DFT results

| Compound | System | Theory | Remark | Shortest bond length O-Al [Å] | Longest bond length O-Al [Å] | Hydrogen-bond length from H to its acceptor (accepted from O) [Å] |
|---|---|---|---|---|---|---|
| amorphous Al2O3 with 7.2 OH per nm² | surface O atom (bonded to 3 Al; accepting an H bond from O; 2.9 Å below the adsorbate-free surface's top heavy atom) beside intact adsorbed SiH3Cl, coverage 0.90 per nm² | r²SCAN+rVV10 | one small patch, and a learned potential made the glass; the surface is metastable, as it has a lower form; a bond of the surface opens | 1.78 | 1.93 | 1.61 |